Calculated properties

We ran scalar-relativistic ωB97M-V on a neutral Cl atom interacting with a neutral Pd atom in vacuum (zero of energy at infinitely separated atoms, lowest electronic state obtained) (remark: not checked against measurements) and found that its potential energy of interaction with the atoms 1.2 Å apart is 41.74 eV, its potential energy of interaction with the atoms 1.3 Å apart is 26.04 eV, its potential energy of interaction with the atoms 1.4 Å apart is 15.82 eV, its potential energy of interaction with the atoms 1.5 Å apart is 9.070 eV, its potential energy of interaction with the atoms 1.6 Å apart is 4.625 eV and its potential energy of interaction with the atoms 1.8 Å apart is -0.292 eV.